fluorinated monoclinic HfO2(-111) surface (18.3 F/nm²), surface Hf atom (bonded to 4 F and 4 O; 2.2 Å below the adsorbate-free surface's top heavy atom) beside intact adsorbed XeF2, coverage 0.76 per nm² by PBEsol ΔSCF on r2SCAN+rVV10 geometries (remark: its lab check passed, but had no case like this; the surface is metastable, as it has a lower form; its calibration, in a metal, may not carry over; a bond of the surface opens; less sure for a transition metal in a compound) => BE(Hf 4f7/2) relative to E_vac of the surface prior to adsorption (single-line experimental calibration) 24.23 eV
amorphous HfO2/amorphous In3GaZn2O8 heterostructure, O atom (bonded to 3 Hf at 2.03 to 2.12 Å; 2.4 Å from the defect's centre; 3.2 Å into the amorphous HfO2 from the interface) at an O vacancy (charge 0; 5.5 Å into the amorphous HfO2 from the interface) in a stack by HSE06 hybrid DFT (remark: one small model of the interface) => ground-state O partial charge from intrinsic atomic orbitals -0.74 e
the first intermediate in the aqueous cleavage of the Si-N bond of Si(NH2)(OH)2-NHSiH3 (a cluster model of silicon nitride) by HF with HCl, 3 further explicit waters, etchant at 1 mol/L, its parts already together, associative path; at this point: adduct by ωB97M-V/SMD//B3LYP-D4 => Wiberg bond order between the central Si and the leaving N 0.78, intrinsic atomic orbital partial charge on the central silicon atom 1.85 e, partial charge on the leaving nitrogen from intrinsic atomic orbital analysis -1.19 e, Wiberg bond index (WBI) for the new Si-F bond 0.50
O vacancy decorated with 2 H atoms near the (001) interface of monoclinic HfO2 on amorphous SiO2, 6.2 Å into the amorphous SiO2 from interface 1 by r2SCAN meta-GGA (remark: one site in one model; includes a wider rearrangement of the stack; the passivant doesn't stay bonded at the defect; an unsure charge correction; not checked against measurements) => binding energy (positive if bound) relative to 2 separate atoms of interstitial H 3.2 Å into the amorphous SiO2 (Fermi level at the VBM of monoclinic HfO2) 0.88 eV
Al(100) slab, initially bare, with Br surface coverage of 9.4 atoms per square nanometre, 1.27 nm² cell by r2SCAN+rVV10 (remark: a rebuilt layer, which a real surface needn't reach; this method missed its lab check on level shifts) => electron work function 5.43 eV, modification-induced work function change, ΔΦ 1.01 eV
Ga in the Σ5 (001) twist grain boundary of BCC Mo, one solute atom per 0.99 nm² by r2SCAN meta-GGA (remark: only its sign was checked against measurements) => Rice-Wang change in work of separation per solute atom, solute left in its as-cleaved position (negative if embrittling) -0.98 eV, change in work of separation per unit area (solute left in its as-cleaved position) -0.16 J/m^2
(110)-oriented GaP with a clean surface, etch step PF3(g) → F (on 1 Ga) + PF2 (on 1 P) (PF3 breaking its P-F bond), 1.25 nm² cell by r2SCAN+rVV10 (remark: not checked against measurements) => E_ads of the reactant prior to reaction (more negative = stronger binding) -0.57 eV, product energy with respect to the separated reactants -0.38 eV
rocksalt MgO, Ti_Mg–H_i pair, charge 0, C3v symmetry, local vibrational mode: the 2nd highest of 2, 2-fold degenerate by r2SCAN meta-GGA => deuterium isotopic shift Δν in the harmonic approximation (D substituted for the defect H) -432.9 cm-1, harmonic H/D frequency ratio with the defect's H replaced by D 1.386
cubic ZnTe, Cl_Te, net spin 1 μB at charge 0 and 0 μB at charge -1 by r2SCAN meta-GGA (remark: one charge is never the lowest (negative U); one vibration describes it poorly; such barriers missed their lab check, and real ones can be far lower) => classical barrier for electron capture at charge state 0 (configuration-coordinate diagram) 0.22 eV
tungsten interstitial in amorphous HfO2, charge 0, mean over cells' lowest sites by r2SCAN meta-GGA (remark: not checked against measurements; a learned potential made the glass; the glass settled further in some cells) => dissolution energy relative to bulk W 4.39 eV, E_sol vs. isolated W atom -3.53 eV
amorphous 2:3:1 indium-gallium-zinc oxide, O atom (bonded to 1 In, 1 Ga and 1 Zn; 3.79 Å from the defect) at an O vacancy with one H 3.4 Å away (charge -1; as H on metal; the missing O was bonded to 2 In, 1 Ga and 1 Zn; the metals nearest to the vacant site are In at 1.5 Å, In at 1.8 Å, In at 2.6 Å, In at 2.8 Å and Ga at 3.4 Å) by r2SCAN meta-GGA (remark: such values missed their lab check; a learned potential made the glass; metals trap two of the electrons, and in HSE06 such forms are almost never as stable as charge +1) => electric quadrupole coupling constant C_Q of the O-17 nucleus -4.77 MHz, electric-field-gradient (EFG) asymmetry η 0.22
wurtzite AlN, Os_Al, net spin 1 μB at charge 0 and 2 μB at charge -1 by r2SCAN meta-GGA (remark: such energies were too low in their lab check) => vertical PL energy, conduction band electron captured by the defect at q = 0 0.89 eV, E_opt (vertical), electron photoionization to the conduction band from charge -1 2.21 eV, vertical optical emission energy, defect to valence band, charge -1 before capture 2.70 eV, vertical photoionisation energy for hole release from charge state 0 4.01 eV
Al7BN8 [Cm, #8], Mo_i, an ordered alloy by DD-RSH-CAM (remark: a lower state may be missing; this method missed its lab check on levels) => zero-phonon line for electron capture in charge state +1 2.98 eV, relaxation energy for electron capture in charge state +1 0.82 eV, ⟨ħω⟩ (e⁻ capture, initial q = +1) 107 meV, HR factor S, lower limit (e⁻ capture, charge state +1) 7.7, classical NMP barrier (e⁻ capture, initial charge state +1) 1.41 eV, luminescence peak if a centre of charge +1 captures an electron radiatively 2.16 eV
ordered Hf0.5Zr0.5O2 [Pc, #7], W_Hf–H_i pair, net spin 1 μB at charge 0 and 2 μB at charge -1, in a metastable form at charge -1 by r2SCAN meta-GGA (remark: such values missed their lab check) => ΔE_rel at q = 0, initial geometry q = -1 1.49 eV, Huang–Rhys factor in charge state 0, starting from the geometry of charge state -1 40, accepting-mode phonon energy ħΩ for charge state 0, along the 0/-1 configuration coordinate 34 meV, accepting-mode phonon energy ħΩ for charge state -1, along the 0/-1 configuration coordinate 21 meV
ordered AlSb0.75As0.25 [P-43m, #215], Se_Sb, an ordered alloy by HSE06 + a hydrogenic model with r2SCAN's band mass (remark: spin-orbit coupling matters here, and is left out; this method missed its lab check) => donor level (+/0) above E_v 1.40 eV, donor level (+/0) below E_c 0.02 eV
adsorbate-free Cu(111), C atom (in C4H12N2Ti; bonded to 3 H and N; C-N 1.45 Å) of the adsorbed product of the step Ti(NMe2)3* → Ti(NMe2)2* + NMe2* (earlier: Ti(NMe2)4 dissociates at its bond to NMe2), coverage 1.14 per nm² by RPBE ΔSCF on r2SCAN+rVV10 geometries (remark: not checked against measurements; the product may have lower forms) => core-level C 1s binding-energy shift (relative to C bonded to 3 H and N in gaseous Ti(NMe2)4, a mean over 8 such atoms, after adding the adsorbate-free surface's work function) -0.20 eV